Simulation summary

CH3N(CH3)CHCH2 surface species on a Ni2Al3(10-11) slab with aluminum termination | optB88-vdW//rev-vdW-DF2 (remark: the same calculation in rev-vdW-DF2 missed its lab check on binding energies) | harmonic-oscillator adsorption free energy at 10 Pa, 200 °C -0.83 eV | harmonic-oscillator adsorption free energy at 10 Pa, 300 °C -0.52 eV | harmonic-oscillator adsorption free energy at 10 Pa, 400 °C -0.22 eV
Al(CH3)2Cl(ads) on Rh(100) | rev-vdW-DF2 (remark: this method missed its lab check on binding energies; some starts fell apart, so it may be short-lived) | harmonic-oscillator adsorption free energy at 10 Pa, 200 °C -0.86 eV | harmonic-oscillator adsorption free energy at 10 Pa, 300 °C -0.57 eV | harmonic-oscillator adsorption free energy at 10 Pa, 400 °C -0.30 eV
Al(MeCp)Cl2 adsorbed on Al-terminated D023-ZrAl3(110) | optB88-vdW//rev-vdW-DF2 (remark: the same calculation in rev-vdW-DF2 missed its lab check on binding energies) | harmonic-oscillator adsorption free energy at 10 Pa, 200 °C -1.02 eV | harmonic-oscillator adsorption free energy at 10 Pa, 300 °C -0.74 eV | harmonic-oscillator adsorption free energy at 10 Pa, 400 °C -0.47 eV
Al(CH3)2I adsorbed on Al/Cu-terminated η2-CuAl(001) (axes b < c < a) | optB88-vdW//rev-vdW-DF2 (remark: the same calculation in rev-vdW-DF2 missed its lab check on binding energies) | harmonic-oscillator adsorption free energy at 10 Pa, 200 °C -0.37 eV | harmonic-oscillator adsorption free energy at 10 Pa, 300 °C -0.09 eV | harmonic-oscillator adsorption free energy at 10 Pa, 400 °C 0.19 eV
Hhfac adsorbed on Ir(100), Hhfac: hexafluoroacetylacetone (enol) | r²SCAN+rVV10//rev-vdW-DF2 (remark: the same calculation in rev-vdW-DF2 missed its lab check on binding energies) | harmonic-oscillator adsorption free energy at 10 Pa, 200 °C -1.55 eV | harmonic-oscillator adsorption free energy at 10 Pa, 300 °C -1.23 eV | harmonic-oscillator adsorption free energy at 10 Pa, 400 °C -0.91 eV
Al(CH3CH(CH2)CH3)2(Me-amd) adsorbed on Al-terminated θ-CuAl2(001), Me-amd: N,N'-dimethylacetamidinate | rev-vdW-DF2 (remark: this method missed its lab check on binding energies) | harmonic-oscillator adsorption free energy at 10 Pa, 200 °C -0.19 eV | harmonic-oscillator adsorption free energy at 10 Pa, 300 °C 0.18 eV
CH3CCH adsorbed on Al/Ru-terminated RuAl(110) | RPBE//rev-vdW-DF2 (remark: the same calculation in rev-vdW-DF2 missed its lab check on binding energies) | harmonic-oscillator adsorption free energy at 10 Pa, 200 °C -0.78 eV | harmonic-oscillator adsorption free energy at 10 Pa, 300 °C -0.51 eV | harmonic-oscillator adsorption free energy at 10 Pa, 400 °C -0.24 eV
ZnF2(ads) on Pt(111) | RPBE//rev-vdW-DF2 (remark: the same calculation in rev-vdW-DF2 missed its lab check on binding energies) | harmonic-oscillator adsorption free energy at 10 Pa, 200 °C 0.65 eV | harmonic-oscillator adsorption free energy at 10 Pa, 300 °C 0.86 eV | harmonic-oscillator adsorption free energy at 10 Pa, 400 °C 1.07 eV
Al(CH3CH(CH2)CH3)2(Me-amd) adsorbed on Al-terminated NiAl(100), Me-amd: N,N'-dimethylacetamidinate | rev-vdW-DF2 (remark: this method missed its lab check on binding energies; some starts fell apart, so it may be short-lived) | harmonic-oscillator adsorption free energy at 10 Pa, 200 °C -1.31 eV | harmonic-oscillator adsorption free energy at 10 Pa, 300 °C -0.94 eV | harmonic-oscillator adsorption free energy at 10 Pa, 400 °C -0.58 eV